C11b Cr2Al (I4/mmm): theory against experiment

Lattice constant a. Calculations give 2.923 Å with DFT (PBEsol), 2.957 Å with DFT (PBE) and 2.929 Å with DFT (r2SCAN). Experiment gives 3.004 Å (C48 type), 3.005 Å (C11b) and 3 Å (C11).

Formation energy. Calculations give -0.199 eV/atom with SevenNet-l3i5 (machine-learned potential), -0.118 eV/atom with DFT (PBEsol), -0.122 eV/atom with AM05, 0.537 eV/atom with hybrid DFT (HSE06), 0.032 eV/atom with DFT (r2SCAN), -0.147 eV/atom with DFT (LDA), 0.014 eV/atom with mBEEF, -0.128 eV/atom with PET-OMat-S (machine-learned potential), 0.224 eV/atom with LAK, -0.128 eV/atom with RPA@r2SCAN and -0.134 eV/atom with DFT (PBE). In the lab it is -32.7 kJ/mol, or -0.113 eV/atom (formation enthalpy, C11).

Lattice constant c. Calculations give 8.646 Å with DFT (PBE), 8.575 Å with DFT (PBEsol) and 8.637 Å with DFT (r2SCAN). In the lab it is 8.63 Å (C11) and 8.648 Å (C11b).